Computed values

When interstitial aluminum (Al_i) in Al3Lu in Pm-3m, no. 221 is calculated with RPBE + defect scattering theory (remark: not checked against measurements; another form has nearly the same energy), the residual resistivity per atomic percent in the dilute limit is 13.8 μΩ cm per at.%. We ran RPBE//r2SCAN+rVV10 on the reaction Hf(acac)* + Cl* + Hacac(g) → Hf(acac)2* + HCl(g) at a top Hf atom (originally bonded to 4 O and 3 Cl) on chlorinated (-111)-oriented slab of monoclinic HfO2 with 9.2 × 10¹⁴ chlorine atoms per cm² (lateral cell area of 1.31 nm²) (remark: not checked against measurements; includes the strain of a crowded layer; may include a rearrangement of the surface) and found that its energy change on ligand uptake is 1.30 eV. When the reactant complex of the gas-phase reaction MoCp2 + Si(NH2)4 → MoH(NHSi(NH2)3)Cp2 (triplet; second reactant: a molecular model of an amino group; surface modeled: silicon nitride) is calculated with ωB97X-D3(BJ), the H–N separation for the bond that undergoes scission in the reaction is 1.01 angstrom, the Mayer bond order (MBO) of the H–N bond cleaved during the reaction is 0.91, the d(Mo–H) for the bond formed by the reaction is 2.95 angstrom, the MBO(Mo–H) for the bond formed during the reaction is 0.04, the d(Mo–N) for the bond formed by the reaction is 3.93 angstrom and the MBO(Mo–N) for the bond formed during the reaction is 0.00. When Zn on Ga's site in GaAl7N8 in Cm (an ordered alloy) is calculated with DD-RSH-CAM, the nearest-neighbour distance d_NN of Zn (neighbour: N), charge +1 is 1.91 angstrom, the distance of the Zn atom from the lattice site, charge +1 is 0.14 angstrom, the nearest-neighbour distance d_NN of Zn (neighbour: N), charge 0 is 1.96 angstrom, the distance of the Zn atom from the lattice site, charge 0 is 0.18 angstrom, the nearest-neighbour distance d_NN of Zn (neighbour: N), charge -1 is 2.02 angstrom and the distance of the Zn atom from the lattice site, charge -1 is 0.01 angstrom.